Calculated properties

SiO2(101) (α-cristobalite, 4.9 single silanols/nm²), band of the bend of CH bonded to two C and Hf (the 5th highest in wavenumber of 6 such; 4 modes per cell) at the reacting site after the step O-H* + HfCp2Me2 → O-Hf(C5H5)2Me* + CH4, supercell cross-section 1.6 nm² by DFT (PBEsol) (remark: not checked against measurements; the product may have lower forms; rough, from few k-points) => IR band intensity per simulation cell (sum over both field directions parallel to the surface) 46 km/mol
amorphous InGaZnO4 surface carrying 6.9 × 10¹⁴ OH/cm², band of the bend of OH bonded to Ga and In (the 2nd highest in wavenumber of 3 such; one mode per cell) at the reacting site before the step O-H* + O-AlMe2* → (O)2AlMe* + CH4 (earlier: AlMe3 monomer binds at O-H and loses Me as CH4), supercell cross-section 1.2 nm² by rev-vdW-DF2 (remark: not checked against measurements; one small patch, and a learned potential made the glass) => out-of-plane IR intensity per cell 21 km/mol
β-phase Si3N4 (0001) surface with areal densities of 6.0 NH2/nm² and 6.0 NH/nm², band of the symmetric N-H stretch of NH2 bonded to Si (one mode per cell) at the reacting site after the step Ru(dmbd)(CO)3 → Ru(dmbd)(CO)2* + CO (dmbd = 2,3-dimethylbutadiene), supercell cross-section 1.5 nm² by rev-vdW-DF2 (remark: not checked against measurements; the product may have lower forms) => out-of-plane IR intensity per cell 0.4 km/mol
clean Si(001)-2×1, band of the symmetric Si-H stretch of SiH3 bonded to Sn (one mode per cell) at the reacting site after the step SiH4(g) → SiH3* + H* (at the two atoms of one dimer (bare Si and bare Sn)), 2.4 nm² cell by r²SCAN+rVV10 (remark: not checked against measurements; the product may have lower forms) => out-of-plane IR intensity per cell 7.2 km/mol